Computed values

When the (112̄0) surface of MnCdS₂ in R3m (slab thickness = 4.1 Å) is calculated with PBEsol (remark: not the ground state), the calculated band gap is 0.60 eV. In the lab, bulk Mn0.5Cd0.5S (alloy) shows an optical gap of 2.24 eV (powder, direct-gap plot, (αhν)^2, diffuse reflectance Tauc plot). We ran revPBE on the (112̄0) surface of Al₃CuIr in P3m1 (slab thickness = 4.2 Å) and found that its calculated band gap is 0.00 eV. We ran mBJ on Al2InGaSb4 in P-42m and found that its calculated band gap is 0.91 eV. When the (001) surface of rutile-type ZnF₂ (slab thickness = 6.3 Å) is calculated with HSE06@PBE, the calculated band gap is 6.21 eV. When bulk ZnF2 (P42/mnm) is measured, the band gap is 7.0 eV.